First-principles data

Sr2Y2Si2O (space group I4/mmm, no. 139) was studied in DFT (r2SCAN), where its interband ε2 (0.5 eV) equals 15, its interband ε2 (0.75 eV) equals 10, its interband ε2 (1 eV) equals 11, its interband ε2 (1.25 eV) equals 11, its interband ε2 (1.5 eV) equals 11 and its interband ε2 (2 eV) equals 9.5.

Zr2SbP (space group P63/mmc) was studied in DFT (r2SCAN), where its interband ε2 (0.5 eV) equals 56, its interband ε2 (0.75 eV) equals 41, its interband ε2 (1 eV) equals 33, its interband ε2 (1.25 eV) equals 28, its interband ε2 (1.5 eV) equals 22 and its interband ε2 (2 eV) equals 17.

Within DFT (r2SCAN), LuPtSi (space group Pnma, no. 62) is found to have an interband ε2 (3 eV) of 11 and an interband ε2 (5 eV) of 9.1.

Within DFT (r2SCAN), Ba2Pd3Ga2 (space group C2/m, no. 12) is found to have an interband ε2 (3 eV) of 11 and an interband ε2 (5 eV) of 4.4.

Within DFT (r2SCAN), La2RhCu (space group P2_1/m, no. 11) is found to have an interband ε2 (0.5 eV) of 53, an interband ε2 (0.75 eV) of 31, an interband ε2 (1 eV) of 20, an interband ε2 (1.25 eV) of 19, an interband ε2 (1.5 eV) of 21 and an interband ε2 (2 eV) of 18.

Within DFT (r2SCAN), HoIrGe (space group Pnma) is found to have an interband ε2 (0.5 eV) of 27, an interband ε2 (0.75 eV) of 22, an interband ε2 (1 eV) of 23, an interband ε2 (1.25 eV) of 22, an interband ε2 (1.5 eV) of 20 and an interband ε2 (2 eV) of 13.

Within DFT (r2SCAN), Au2ZnAl2 (space group Pmmn, no. 59) is found to have an interband ε2 (0.5 eV) of 40, an interband ε2 (0.75 eV) of 22, an interband ε2 (1 eV) of 19, an interband ε2 (1.25 eV) of 22, an interband ε2 (1.5 eV) of 18 and an interband ε2 (2 eV) of 18.

MgIrSi2 (space group Cmcm) was studied in DFT (r2SCAN), where its interband ε2 (0.5 eV) equals 22, its interband ε2 (0.75 eV) equals 28, its interband ε2 (1 eV) equals 21, its interband ε2 (1.25 eV) equals 14, its interband ε2 (1.5 eV) equals 11 and its interband ε2 (2 eV) equals 11.

Within DFT (r2SCAN), HfNb6Sn6 (space group P6/mmm, no. 191) is found to have an interband ε2 (3 eV) of 16 and an interband ε2 (5 eV) of 14.

Within DFT (r2SCAN), La2Ni3Si (space group P63/mmc) is found to have an interband ε2 (0.5 eV) of 66, an interband ε2 (0.75 eV) of 62, an interband ε2 (1 eV) of 38, an interband ε2 (1.25 eV) of 29, an interband ε2 (1.5 eV) of 30 and an interband ε2 (2 eV) of 28.

Within DFT (r2SCAN), CaLaCuGe3 (space group Fmmm, no. 69) is found to have an interband ε2 (0.5 eV) of 12, an interband ε2 (0.75 eV) of 18, an interband ε2 (1 eV) of 16, an interband ε2 (1.25 eV) of 16, an interband ε2 (1.5 eV) of 18 and an interband ε2 (2 eV) of 18.

Within DFT (r2SCAN), LaRh3Si7 (space group R-3c) is found to have an interband ε2 (0.5 eV) of 9.5, an interband ε2 (0.75 eV) of 13, an interband ε2 (1 eV) of 19, an interband ε2 (1.25 eV) of 24, an interband ε2 (1.5 eV) of 23 and an interband ε2 (2 eV) of 18.